## HfGeO4 (Cm, no. 8)
optPBE-vdW results
remark: doubtful
directionally averaged hole effective mass (harmonic mean): 7.287 mₑ

## C2H5O3Re (P2_1/c, no. 14), under 4.5 GPa pressure
B1WC results
calculated minimum vertical band gap: 4.751 eV

## Ag2Pd5Te (I4mm, no. 107), -1.2% [001] uniaxial strain
PBEsol results
mean density of states in a window of roughly ±0.2 eV centred on EF: 0.468 states/eV per atom
energy relative to the unstrained structure: 0.573 meV/atom
uniaxial stress (tension positive): -1.024 GPa

## ZrHfMg2N4 (P2/m, no. 10)
HSE06 results
remark: doubtful
electron effective mass m*: 0.35 mₑ

## BiPtMgLi (F-43m, no. 216), with the lattice vectors of LiMgPtSb
HSE06 results
calculated bandgap energy: 0.00 eV

## MnRb2Br4 (Fmmm, no. 69), +1% [001] uniaxial strain
BLYP results
net magnetic moment μ: 0.00 μB/atom

## F (R-3m, no. 166), under 8 GPa pressure
HSE06+D3 results
remark: doubtful: two programs disagree under rVV10
electron effective mass m*: 1.12 mₑ

## MnTiTe4 (P-3m1, no. 164)
r2SCAN+rVV10 results
formation enthalpy: -0.61 eV per atom